Within r²SCAN, monoclinic Au3CaGe2 (C2/m) is found to have a reflectivity for light of wavelength 450 nm of 57 %, a reflectivity for light of wavelength 550 nm of 61 %, a reflectivity for light of wavelength 633 nm of 61 % and a reflectivity for light of wavelength 650 nm of 60 %. Within r²SCAN, hexagonal InMgSc (P63/mmc) is found to have a reflectivity for light of wavelength 450 nm of 59 %, a reflectivity for light of wavelength 550 nm of 53 %, a reflectivity for light of wavelength 633 nm of 55 % and a reflectivity for light of wavelength 650 nm of 55 %. Within r²SCAN, orthorhombic RuGdC2 (Cmcm) is found to have a reflectivity for light of wavelength 450 nm of 46 %, a reflectivity for light of wavelength 550 nm of 49 %, a reflectivity for light of wavelength 633 nm of 45 % and a reflectivity for light of wavelength 650 nm of 45 %. Within r²SCAN, rock-salt SnP (Fm-3m) is found to have a reflectivity for light of wavelength 450 nm of 71 %, a reflectivity for light of wavelength 550 nm of 69 %, a reflectivity for light of wavelength 633 nm of 60 % and a reflectivity for light of wavelength 650 nm of 58 %. hexagonal Zn3Ir2Zr3 (P-62m) was studied in r²SCAN, where its reflectivity for light of wavelength 450 nm equals 57 %, its reflectivity for light of wavelength 550 nm equals 52 %, its reflectivity for light of wavelength 633 nm equals 57 % and its reflectivity for light of wavelength 650 nm equals 57 %. tetragonal CuNi6W (P4/mmm) was studied in r²SCAN, where its reflectivity for light of wavelength 450 nm equals 66 %, its reflectivity for light of wavelength 550 nm equals 66 %, its reflectivity for light of wavelength 633 nm equals 67 % and its reflectivity for light of wavelength 650 nm equals 67 %. Within r²SCAN, tetragonal CuPdTaTi (P4mm) is found to have a reflectivity for light of wavelength 450 nm of 53 %, a reflectivity for light of wavelength 550 nm of 57 %, a reflectivity for light of wavelength 633 nm of 57 % and a reflectivity for light of wavelength 650 nm of 57 %. Within r²SCAN, tetragonal Al3Au4Ca (P4/mmm) is found to have a reflectivity for light of wavelength 450 nm of 69 %, a reflectivity for light of wavelength 550 nm of 76 %, a reflectivity for light of wavelength 633 nm of 76 % and a reflectivity for light of wavelength 650 nm of 76 %. monoclinic Pd8As2Se (C2/m) was studied in r²SCAN, where its reflectivity for light of wavelength 450 nm equals 48 %, its reflectivity for light of wavelength 550 nm equals 49 %, its reflectivity for light of wavelength 633 nm equals 53 % and its reflectivity for light of wavelength 650 nm equals 55 %. triclinic RhNi2Se2 (P-1) was studied in r²SCAN, where its reflectivity for light of wavelength 450 nm equals 57 %, its reflectivity for light of wavelength 550 nm equals 61 %, its reflectivity for light of wavelength 633 nm equals 62 % and its reflectivity for light of wavelength 650 nm equals 62 %. Within r²SCAN, CaNiH3 (Pm-3m) is found to have a reflectivity for light of wavelength 450 nm of 22 %, a reflectivity for light of wavelength 550 nm of 14 %, a reflectivity for light of wavelength 633 nm of 29 % and a reflectivity for light of wavelength 650 nm of 63 %. Within r²SCAN, CaMg2Sn2 (P4/nmm) is found to have a reflectivity for light of wavelength 450 nm of 61 %, a reflectivity for light of wavelength 550 nm of 52 %, a reflectivity for light of wavelength 633 nm of 46 % and a reflectivity for light of wavelength 650 nm of 46 %. Within r²SCAN, orthorhombic AlPd2MgSr2 (Ibam) is found to have a reflectivity for light of wavelength 450 nm of 51 %, a reflectivity for light of wavelength 550 nm of 68 %, a reflectivity for light of wavelength 633 nm of 71 % and a reflectivity for light of wavelength 650 nm of 72 %. Within r²SCAN, orthorhombic Ag3F (Pmm2) is found to have a reflectivity for light of wavelength 450 nm of 34 %, a reflectivity for light of wavelength 550 nm of 65 %, a reflectivity for light of wavelength 633 nm of 74 % and a reflectivity for light of wavelength 650 nm of 74 %. tetragonal In2Zn2Sr (I4/mmm) was studied in r²SCAN, where its reflectivity for light of wavelength 450 nm equals 56 %, its reflectivity for light of wavelength 550 nm equals 58 %, its reflectivity for light of wavelength 633 nm equals 56 % and its reflectivity for light of wavelength 650 nm equals 55 %. Within r²SCAN, tetragonal Sn3AuPt4Sr2 (P-4m2) is found to have a reflectivity for light of wavelength 450 nm of 49 %, a reflectivity for light of wavelength 550 nm of 51 %, a reflectivity for light of wavelength 633 nm of 56 % and a reflectivity for light of wavelength 650 nm of 58 %.